{"compound": "Si–C bond cleavage in the low-k organosilicate cluster model Si(OH)F₂–CH₃ by OH⁻ with N(CH₃)₄⁺ in aqueous solution", "system": "3 further explicit waters, etchant at 1 mol/L, its parts already together, associative path", "method": "r²SCAN-D4/SMD//B3LYP-D4", "remark": "this method missed its lab check", "free energy of activation ΔG_act (25 °C, max. rise from reactants or any prior minimum) [kJ mol⁻¹]": 131.8, "log10 k (Eyring, per bond, k in s⁻¹, 25 °C, 1 M preassociated etchant)": -10.3}
{"compound": "Au", "space_group": "Fm-3m", "system": "N trapped at a vacancy", "method": "r²SCAN+rVV10 on rescaled r²SCAN geometries", "remark": "not checked against measurements", "log10 of the vacancy concentration per host atom required to trap 50% of the N at 100 °C": -3.6, "log10 of the vacancy concentration per host atom required to trap 50% of the N at 400 °C": -2.4, "log10 of the vacancy concentration per host atom required to trap 50% of the N at 800 °C": -1.8}
{"compound": "short-circuited Mo(110)/HfO₂(001)/Mo(110) capacitor with a polar Pca2_1 film", "system": "8 cation planes thick, bcc Mo strained to fit the film, abrupt single-domain model, polarization counted from cubic fluorite, with 1 O added for each outermost cation at its top interface, polarized toward the top interface", "method": "RPBE on r²SCAN+rVV10 geometries", "remark": "not checked against measurements", "out-of-plane internal field E_int in the film (positive if parallel to the polarization) [MV/cm]": 0.2}
{"compound": "F- and NH-containing amorphous Si₃N₄ after atomic rearrangement", "system": "one impact of a neutral 15 eV Ar atom, incident along the normal, aimed at a point 0.1 Å from the middle of the widest gap between the top atoms, on a line that passes 0.24 Å from H 1.7 Å below the top and 0.37 Å from N 2.5 Å below the top, slab at 0 K", "method": "r²SCAN molecular dynamics", "remark": "the total energy wasn't well conserved; one trajectory, not a mean; a learned potential made the glass", "final KE of the retained atoms (t = 314 fs) [eV]": 2.98, "potential energy change at the end of the simulation (314 fs) [eV]": 3.27, "heat carried away to the surrounding material via damping during the entire 314 fs simulation [eV]": 7.76}